Computed values

| Compound | Space group | System | Functional | Remark | Interatomic distance for the most elongated Ru–Ru neighbor pair under 0% tensile strain [Å] | Interatomic distance for the most elongated Ru–Ru neighbor pair under 1% tensile strain [Å] | Interatomic distance for the most elongated Ru–Ru neighbor pair under 2.5% tensile strain [Å] | Interatomic distance for the most elongated Ru–Ru neighbor pair under 5% tensile strain [Å] | Interatomic distance for the most elongated Ru–Ru neighbor pair under 7.5% tensile strain [Å] | Interatomic distance for the most elongated Ru–Ru neighbor pair under 8.8% tensile strain [Å] |
|---|---|---|---|---|---|---|---|---|---|---|
| Ru | P63/mmc | ordered alloy with Zr on 1 of 16 Ru sites, neutral Ru15Zr cell of symmetry P-6m2, in tension along [0001], other stresses relaxed | r2SCAN | run without spin, though a magnetic state lies lower at the highest stress | 2.670 | 2.687 | 2.713 | 2.759 | 2.823 | 2.871 |